Computed values

Crystal  Space group  Case  Functional  Result
GaAlSb2  I-42d  -  r2SCAN  density 4.84 g cm⁻³; energy relative to the most stable decomposition products 3 meV per atom; cohesive energy 3.13 eV atom⁻¹
LiHoSn2Te4  Cmmm  -  r2SCAN  density 6.18 g cm⁻³; energy relative to the most stable decomposition products 13 meV per atom
MoGeSi  Pnma  -  r2SCAN  density 7.32 g cm⁻³; energy relative to the most stable decomposition products -7 meV per atom; cohesive energy 5.04 eV atom⁻¹; N(EF) 0.10 per eV per atom
Bi3Sb2I2F13  Cc  -  r2SCAN+D4  density 6.60 g cm⁻³; energy relative to the most stable decomposition products 32 meV per atom
CuSb  P-3m1  no spin  r2SCAN  density 6.99 g cm⁻³; cohesive energy 2.98 eV atom⁻¹; N(EF) 0.464 per eV per atom
V2In2N  R-3m  no spin  r2SCAN  density 7.30 g cm⁻³; cohesive energy 4.32 eV atom⁻¹; N(EF) 0.616 per eV per atom
Rb2Pb2O3  I213  -  r2SCAN  density 6.25 g cm⁻³; energy relative to the most stable decomposition products -58 meV per atom; cohesive energy 3.63 eV atom⁻¹
ScCuSb  F-43m  -  r2SCAN  density 6.43 g cm⁻³; energy relative to the most stable decomposition products 180 meV per atom; cohesive energy 4.06 eV atom⁻¹; N(EF) 0.48 per eV per atom